Computed values

RuAl (Pm-3m), free-standing 1.05 nm thick (110) film, 5 atomic layers, with 7.9 O atoms/nm² adsorbed in an ordered layer on the top face by r2SCAN (remark: magnetic here, unlike the bulk, perhaps spuriously) -> adsorption height of O relative to the highest film atom 0.87 Å, shortest O–Al adsorbate–substrate distance 1.80 Å, shortest O–Ru adsorbate–substrate distance 2.15 Å
orthorhombic NiSi (Pnma), unsupported (010) film with a thickness of 1.17 nm, made, 7 atomic layers, with 3.5 O atoms/nm² adsorbed in an ordered layer on the top face by r2SCAN -> adsorption height of O relative to the highest film atom 0.97 Å, shortest O–Si adsorbate–substrate distance 1.71 Å
cubic TiN (Fm-3m), unsupported (100) film with a thickness of 0.64 nm, made, 3 atomic layers, with 5.6 O atoms/nm² adsorbed in an ordered layer on the top face by r2SCAN (remark: partly reconstructed from the ideal cut) -> adsorption height of O relative to the highest film atom 1.63 Å, shortest O–Ti adsorbate–substrate distance 1.63 Å